First-principles data

Task: estimate the HSE result for cubic mercury lead sulfide HgPb₃S₄ (P4̄3m, no. 215).
Answer: energy of formation -0.30 eV/atom